First-principles data

| Compound | Space group | Case | Functional | Remark | Work function Φ [eV] | measured |
|---|---|---|---|---|---|---|
| S | Cmmm, No. 65 | (001) face, d<sub>slab</sub> = 12.9 Å | LDA | - | 5.2 | S (Fddd): work function = 5.4 eV |
| ReSTe | P63mc | sheet, 4 layers | PBE+D3(BJ) | doubtful | 3.8 | - |
| Ge1 Ni1 Pd1 | P4/nmm, No. 129 | (100) face, d<sub>slab</sub> = 3.6 Å | PBE | - | 4.7 | - |
| Mo1 Re1 S4 | Pmmn, No. 59 | sheet, 2-layer stack | PBEsol | - | 4.5 | - |
| Sn3Ge3H2 | - | sheet | PBEsol | - | 4.3 | - |
| Al2 Co1 Cu1 Ru2 | Cmmm, No. 65 | (100) face, d<sub>slab</sub> = 4.1 Å | WC | - | 4.5 | - |
| In | - | (001) film, ≈13-Å-thick layer | PBEsol | - | 3.7 | - |
| ordered W<sub>0.5</sub>Mo<sub>0.5</sub>N | P-6m2, No. 187 | (11-20) face, d<sub>slab</sub> = 4.3 Å | PBE | - | 4.2 | - |